Calculated properties

Formula  Symmetry  Case  Method  Mean outward shift of the defect site's first shell of neighbours [Å]  Largest shift of a host atom [Å]
RbVSe2  Fddd  neutral Rb vacancy, 32-atom cell  GGA-PBEsol  0.026  0.165